When aluminium vanadate (AlVO4) [#152] is calculated with r2SCAN, the magnetic moment per atom is 0.00 μB/atom.